formula	symmetry	theory	total energy with respect to the P3221 structure [meV per atom]
SiO2 (silicon(IV) oxide)	P6222, hexagonal	SevenNet-0 (machine-learned potential)	3.36